Calculated properties

| crystal | symmetry | case | functional | result |
|---|---|---|---|---|
| trigonal NbMo₂ | P3̄m1, #164 | - | DFT (r2SCAN) | DOS near E_F (about ±0.4 eV) 0.537 states/eV per atom |
| trigonal NbWSe₃Te | P3m1, #156 | point defect Cuᵢ⁰, 24-atom host supercell | rVV10 | DOS near E_F (about ±0.4 eV) 0.395 states/eV per atom |
| monoclinic Hf₆CoNi₃Si₆ | Cm, #8 | - | DFT (r2SCAN) | DOS near E_F (about ±0.4 eV) 0.494 states/eV per atom; mixing energy relative to Hf₃Co₂Si₃ and Hf₃Ni₂Si₃ in the Cmcm structure 1.772 meV per atom |
| trigonal YAgMg | P31m, #157 | - | DFT (PBEsol) | DOS near E_F (about ±0.4 eV) 0.854 states/eV per atom |